Formula & Space group & Case & Method & Remark & Result \\
\hline
Cs2MgC2O6 & R-3m & - & HSE & - & E_f -1.92 eV/atom \\
Ag2CdSnTe4 & I-42m & - & r²SCAN & - & lowest q = 0 optical phonon frequency ν_opt (minus sign if imaginary) 27.79 cm-1; lattice thermal conductivity at room temperature, averaged over x, y and z 1.529 W/mK; lattice thermal conductivity κ_⊥ (normal to c) at room temperature 1.565 W/mK; c-axis component of the lattice thermal conductivity tensor at room temperature 1.455 W/mK; average lattice thermal conductivity of the isotopically pure crystal at room temperature 1.535 W/mK \\
LiO4Cl & I-42m & - & HSE & doubtful: it relaxed to a cell whose proportions differ from the given one's by over 8% & calculated E_g^dir 8.828 eV \\
Y-Ni-In compound YNi2In4 & I4/mmm & - & SCAN+rVV10 & - & electronic density of states near the Fermi level (within about 0.2 eV) 0.567 states/eV per atom \\
sodium lanthanum thallium iodide (Na2LaTlI6) & R3 & at 2 GPa & r²SCAN & - & lowest q = 0 optical phonon frequency ν_opt (minus sign if imaginary) 26.22 cm-1; mean clamped-ion dielectric constant 4.109; static refractive index n(0) averaged over directions 2.027; birefringence (n_e − n_o) -0.011 \\
Ta-Pt-Al compound TaPtAl & F-43m & -3.6% strain applied along the [110] axis & DFT-LDA & - & volume per atom 17.5 A^3/atom \\
barium sodium gold fluoride (BaNaAuF6) & C2 & - & HSE & - & lowest q = 0 optical phonon frequency ν_opt (minus sign if imaginary) 32.63 cm-1 \\
Fe-Co-Ni compound FeCoNi2 & P4/mmm & (001) biaxial strain, ε = -2% & MACE-MPA-0 (machine-learned potential) & - & E_strain 9.553 meV per atom; mean in-plane normal stress in the tension-positive convention -7.189 GPa \\
BTe & R-3m & - & DD-r2SCANH & - & calculated E_g^dir 3.313 eV \\
Sc-Pt-Pd compound ScPtPd2 & P4/mmm & - & HSE & without LO-TO splitting & maximum zone-center phonon frequency (no LO-TO splitting) 206 cm-1 \\
hafnium niobium ruthenium nitride (HfNb2Ru3N6) & P312 & - & r2SCAN-L & - & volume per atom 10.5 A^3/atom \\
TiP2O6F2 & P-3m1 & - & HSE06+D3 & without LO-TO splitting & maximum zone-center phonon frequency (no LO-TO splitting) 1187 cm-1 \\